First-principles data

Q: What does r2SCAN molecular dynamics give for the recoil ejection of GeH2 from the surface of hydrogen-terminated Si<sub>0.5</sub>Ge<sub>0.5</sub> (100)-(2×1) with singly capped dimer atoms, modified by adding 0.8 × 10¹⁴ cm⁻² of HCl (kick along the outward normal to the group GeH2 as a whole, which has 1 Ge-Si and 1 Ge-Ge bonds to the surface and whose Ge lies 1.76 Å below the highest atom, 1.22 nm² cell at 0 K, one trajectory after a recoil of 5.417 eV)?
A: The height gain of the GeH<sub>2</sub> after 13.99 fs is 0.51 angstrom, the height gain of the GeH<sub>2</sub> after 31.59 fs is 1.06 angstrom, the height gain of the GeH<sub>2</sub> after 51.39 fs is 1.53 angstrom, the height gain of the GeH<sub>2</sub> after 82.85 fs is 2 angstrom and the height gain of the GeH<sub>2</sub> after 142.75 fs is 2.51 angstrom.